{"compound": "Na3Cu(NO3)(P2O7)·3H2O", "space_group": "P21/m", "method": "r2SCAN meta-GGA", "elastic constant (C44) [GPa]": 22.1, "elastic constant (C55) [GPa]": 15.6, "elastic constant (C66) [GPa]": 13.8, "elastic constant (C15) [GPa]": 8.5, "elastic constant (C25) [GPa]": -3.7, "elastic constant (C35) [GPa]": 2.2}